First-principles data

Q: What does DD-r²SCAN give for a substitutional Ge impurity at the Mg site (Ge_Mg) in cubic magnesium oxide (Fm-3m, #225) (N↑ − N↓ equivalent to 0 μB at q = +2 and 1 μB at q = +1) (remark: one charge is never the lowest (negative U); such values missed their lab check)?
A: The relaxation energy (charge +2, from the geometry of charge +1) is 2.44 eV, the Huang Rhys factor (charge +2, from the geometry of charge +1) is 34, the effective phonon energy (charge +2, along the +2/+1 configuration coordinate) is 68 meV, the effective phonon energy (charge +1, along the +2/+1 configuration coordinate) is 57 meV and the emission width at 0 K (hole capture at charge +1) is 0.86 eV.

Task: estimate the DD-r²SCAN result for a substitutional As impurity at the O site (As_O) in baddeleyite (zirconia) (O site in a shell of 4 Zr, mean radius 2.21 Å, charge states +3 and +2 with net moments of 0 μB and 1 μB respectively, the +2 state being metastable) (remark: it has rearranged away from the named sites; one charge is never the lowest (negative U); from an extrapolated curve; such values missed their lab check).
Answer: relaxation energy (charge +2, from the geometry of charge +3) 0.82 eV and Huang Rhys factor (charge +2, from the geometry of charge +3) 17